Calculated properties

HfZnGa2 (space group P4/mmm) was studied in r²SCAN, where its cell volume per atom equals 16.2 Å³/atom. Ti2O3(HF)(OH)F·2H2O (space group P-1) was studied in r²SCAN+rVV10, where its E_form equals -2.11 eV/atom.